{"formula": "ZnBa2NAs", "sg": "P2_1/m", "case": "Al-for-Zn substitution (Al_{Zn}), substituted fraction x = 1/8", "xc": "AM05", "computed width of the largest electronic gap close to EF [eV]": 0.668, "computed ε(lowest unoccupied) − ε(highest occupied) [eV]": 0.000}
{"formula": "ordered Cd0.75Zn0.25S", "sg": "Cc", "case": "neutral missing Zn atom (v_{Zn}), 32 atoms/cell", "xc": "r2SCAN+D3(BJ)-ATM", "remark": "doubtful: the moment doesn't fit the electron count, so bands are partly filled on this k-mesh", "computed width of the largest electronic gap close to EF [eV]": 1.618, "computed ε(lowest unoccupied) − ε(highest occupied) [eV]": 0.000}
{"formula": "Ba3Fe3Si2TaO14", "sg": "P321", "case": "neutral missing O atom (v_{O}) (site 1 of 3), 46 atoms/cell", "xc": "HSE06", "remark": "not the ground state", "computed width of the largest electronic gap close to EF [eV]": 1.962, "computed ε(lowest unoccupied) − ε(highest occupied) [eV]": 1.962, "net spin magnetization integrated over the cell [Bohr magnetons]": 30, "max. atomic spin moment ms [Bohr magnetons]": 3.999}
{"formula": "Cd2Cs2SPo2", "sg": "C2/m", "case": "neutral Cd-on-Po antisite (Cd_{Po}), 28 atoms/cell", "xc": "r2SCAN+D3(BJ)", "computed width of the largest electronic gap close to EF [eV]": 0.491, "computed ε(lowest unoccupied) − ε(highest occupied) [eV]": 0.021}
{"formula": "filled skutterudite Ru4ThP12", "case": "neutral P-on-Ru antisite (P_{Ru}), 34 atoms/cell", "xc": "HSE06", "computed width of the largest electronic gap close to EF [eV]": 0.348, "computed ε(lowest unoccupied) − ε(highest occupied) [eV]": 0.000}
{"formula": "Ruddlesden–Popper Ti2Sr3O7", "sg": "I4/mmm", "case": "W-for-Sr substitution (W_{Sr}) (12-fold site), substituted fraction x = 1/12", "xc": "DD-r2SCANH", "remark": "doubtful: the moment doesn't fit the electron count, so bands are partly filled on this k-mesh", "computed width of the largest electronic gap close to EF [eV]": 2.098, "computed ε(lowest unoccupied) − ε(highest occupied) [eV]": 0.000, "net spin magnetization integrated over the cell [Bohr magnetons]": 3, "max. atomic spin moment ms [Bohr magnetons]": 1.668, "measured": "undoped Ti2Sr3O7 (layered perovskite, I4/mmm): band gap 3.2 eV"}
{"formula": "ordered Sc0.125Ga0.5Al0.375N", "sg": "Cm", "case": "Sn-for-Ga substitution (Sn_{Ga}) (site 4 of 4), substituted fraction x = 1/8", "xc": "HSE06", "computed width of the largest electronic gap close to EF [eV]": 3.345, "computed ε(lowest unoccupied) − ε(highest occupied) [eV]": 0.000}
{"formula": "CoLaH6", "sg": "R-3m", "case": "Zr-for-La substitution (Zr_{La}), substituted fraction x = 1/4", "xc": "HSE06", "computed width of the largest electronic gap close to EF [eV]": 1.794, "computed ε(lowest unoccupied) − ε(highest occupied) [eV]": 0.000}
{"formula": "CdZn31S20Te12", "sg": "P3m1", "xc": "r2SCANh", "computed width of the largest electronic gap close to EF [eV]": 1.210, "computed ε(lowest unoccupied) − ε(highest occupied) [eV]": 1.210}
{"formula": "alpha-As2Te3", "sg": "C2/m", "case": "Pt substituting for As (6-fold site), 1 in 12", "xc": "rVV10", "computed width of the largest electronic gap close to EF [eV]": 0.280, "computed ε(lowest unoccupied) − ε(highest occupied) [eV]": 0.000, "measured": "undoped As2Te3 (monoclinic, C2/m): band gap 1.0 eV (0 K)"}
{"formula": "Sr3GeO", "sg": "Imma", "xc": "HISS", "computed width of the largest electronic gap close to EF [eV]": 0.859, "computed ε(lowest unoccupied) − ε(highest occupied) [eV]": 0.859}
{"formula": "ordered Sc0.875Al0.125N", "sg": "Pmmm", "xc": "DD-PBE0", "computed width of the largest electronic gap close to EF [eV]": 0.765, "computed ε(lowest unoccupied) − ε(highest occupied) [eV]": 0.765}